Simulation summary

Calculations on tetrakis(dimethylamido)hafnium adsorbed on a full inhibitor layer of butyl(dimethylamino)dimethylsilane (bound by SiMe2(nBu)(NMe2) + H* → SiC6H15* + C2H7N; 2.5 per nm²), less one molecule per cell, on non-crystalline HfO₂ with 6.7 surface OH groups per square nanometer (1.19 nm² surface unit cell) with optB88-vdW//r2SCAN+rVV10 (remark: not checked against measurements; includes a rearrangement of the surface; one patch of a glass that a learned potential made) yield a molecular adsorption energy (negative if bound) of -0.83 eV.

With optB88-vdW//r2SCAN+rVV10, we obtain for the reaction MoH2(C5H5)* + H2 → MoH3* + CpH on hydroxylated monoclinic ZrO2(-111), with 4.5 bridging OH per nm², carrying the product of O-H* + MoCp2H2 → O-MoH2(C5H5)* + CpH (1.33 nm² cell) (remark: not checked against measurements) a reaction energy (from the separated reactants to the adsorbed products) of 0.17 eV, a reaction energy (from the separated reactants to the separated products) of 1.71 eV and a desorption energy of the gaseous product of 1.53 eV.

With optB88-vdW//r2SCAN+rVV10, we obtain for H2O adsorbed on a full inhibitor layer of acetylacetone (enol) (bound by Hacac → C5H7O2* + ½ H2; 2.7 per nm²) on bare Co(0001) (1.47 nm² cell) (remark: r2SCAN+rVV10 missed its lab check on layers' densities and losses) a molecular adsorption energy (negative if bound) of -0.35 eV.

Calculations on RuO4 adsorbed on α-cristobalite SiO₂(101) slab terminated with OCH₃ at 4.9 groups/nm² (1.63 nm² surface unit cell) with r2SCAN+rVV10 yield a shortest distance from the molecule's Ru to the surface's O of 3.09 Å and a net Bader charge of the adsorbed molecule of -0.05 e.

With transition-state theory on optB88-vdW//r2SCAN+rVV10, we obtain for the reaction N-H* + Ru(tmm)(CO)3 → N-Ru(CO)3(tmm·H)* (Ru(tmm)(CO)3 = tricarbonyl(trimethylenemethane)ruthenium) at a full inhibitor layer of pinacolborane (bound by HBpin + H* → BC6H12O2* + H2; 1.7 per nm²) on amorphous Si₃N₄ with surface densities of 4.3 NH₂ and 4.3 NH per nm² (1.16 nm² surface unit cell, gas-phase pressure of 10 Pa) (remark: not checked against measurements; its edge-sharing tetrahedra may be unusually reactive; one patch of a glass that a learned potential made; the product can fall back, so it assumes a further step that takes 1 s; the slab has a lower form; with estimated vibrations) a log10 of the net rate per site in s⁻¹, ignoring competing reactions (150 °C) of -14.2, a log10 of the net rate per site in s⁻¹, ignoring competing reactions (250 °C) of -14.1 and a log10 of the net rate per site in s⁻¹, ignoring competing reactions (350 °C) of -14.0.

Calculations on MoCl5 adsorbed on a full inhibitor layer of CF3C2H4SH (bound by CF3C2H4SH → C3H4SF3* + ½ H2; 6.1 per nm²), less one molecule per cell, on clean W(110) (1.48 nm² surface unit cell, gas-phase pressure of 10 Pa) with transition-state theory on r2SCAN+rVV10 (remark: not checked against measurements; it binds more strongly between the inhibitors; the reference layer relaxed to a lower form; with estimated vibrations) yield a log10 of the equilibrium fractional coverage by the intact molecule, ignoring reactions (400 °C) of -9.6.

With rev-vdW-DF2//r2SCAN+rVV10, we obtain for the reaction HfCl4 → HfCl3* + Cl* at a full inhibitor layer of 1,2-ethanedithiol (bound by ethanedithiol → C2H5S2* + ½ H2; 3.2 per nm²), less one molecule per cell, on clean Ru(0001) (1.57 nm² surface unit cell) (remark: not checked against measurements) a reaction energy (from the separated reactants to the adsorbed products) of -2.62 eV.

With transition-state theory on optB88-vdW//r2SCAN+rVV10, we obtain for the reaction C2H3O2* + H2O → AcOH + OH* at a full inhibitor layer of acetic acid (bound by AcOH → C2H3O2* + H*; 3.2 per nm²) on clean C54-TiSi₂(001) surface (1.57 nm² surface unit cell, gas-phase pressure of 10 Pa) (remark: r2SCAN+rVV10 missed its lab check on layers' densities and losses; the slab has a lower form) a log10 of the reverse rate constant in s⁻¹ (250 °C) of 11.9, a Arrhenius activation energy of desorption of the gaseous product (250 °C) of 1.33 eV, a log10 of the rate constant of desorption of the gaseous product in s⁻¹ (250 °C) of 4.6 and a log10 of the reaction probability per collision (250 °C) of -9.7.

With transition-state theory on optB88-vdW//r2SCAN+rVV10, we obtain for the reaction [C3H3N2]* + Ru(tmm)(CO)3 → [C3H3N2]Ru(tmm)(CO)2* + CO (Ru(tmm)(CO)3 = tricarbonyl(trimethylenemethane)ruthenium) at a full inhibitor layer of imidazole (bound by imidazole → C3H3N2* + ½ H2; 3.9 per nm²) on clean (100)-oriented TiN surface (1.78 nm² surface unit cell, gas-phase pressure of 10 Pa) (remark: not checked against measurements; a higher saddle may lie on the way; from a constrained structure, not a true saddle; its electronic state is in doubt; other bonds change too; the top may be a constrained point on the way into the layer; with estimated vibrations) a log10 of the net rate per site in s⁻¹, ignoring competing reactions (150 °C) of -10.8, a log10 of the net rate per site in s⁻¹, ignoring competing reactions (250 °C) of -9.2 and a log10 of the net rate per site in s⁻¹, ignoring competing reactions (350 °C) of -8.1.

With r2SCAN+rVV10, we obtain for the reaction MoO2(acac)* + H2 → MoHO2* + Hacac on amorphous Ta₂O₅ with 4.7 OH per nm² after the reaction O-H* + MoO₂(acac)2 → O-MoO₂(acac)* + Hacac (1.27 nm² surface unit cell) (remark: one patch of a glass that a learned potential made; the precursor's own reaction is doubtful; the reference surface relaxed to a lower form; the slab has a lower form) a H-O distance at the transition state (a bond that the reaction forms) of 1.34 Å, a Mo-H distance at the transition state (a bond that the reaction forms) of 1.96 Å, a H-H distance at the transition state (a bond that the reaction breaks) of 0.91 Å, a Mo-O distance at the transition state (a bond that the reaction breaks, shorter of two) of 1.98 Å, a Mo-O distance at the transition state (a bond that the reaction breaks, longer of two) of 3.17 Å and a lower bound on the transition state's imaginary frequency of 774 cm-1.

With RPBE//r2SCAN+rVV10, we obtain for the reaction MoF6 → MoF5* + F* on (2×1)-O/Mo(110) with 1/2 ML of O at 3-fold sites (1.12 nm² surface unit cell) (remark: not checked against measurements) a reaction energy (from the separated reactants to the adsorbed products) of -0.49 eV.

Calculations on the reaction MoOCl4 → MoOCl3* + Cl* on amorphous InGaZnO4 with 6.9 OH per nm² (1.16 nm² cell) with rev-vdW-DF2//r2SCAN+rVV10 (remark: r2SCAN+rVV10 missed its lab check on barriers; a higher saddle may lie on the way; one patch of a glass that a learned potential made; other bonds change too; the slab has a lower form) yield a transition-state energy (relative to the separated reactants) of -1.91 eV.